Computed values

C (Fd-3m), Pd on C's site, charge -1, 3 unpaired electrons, no free-carrier scattering by PBEsol (partly with r²SCAN force constants) + T-matrix and Boltzmann transport (remark: the same calculation in r2SCAN missed its lab check on dopants that give free carriers; leaves out scattering by the defect's spin or reorientation; rough, as it's largely extrapolated to long waves; from a small supercell, whose images affect the defect strongly) => kL (300 K, defect conc. 1e21 cm⁻³) 120 W m-1 K-1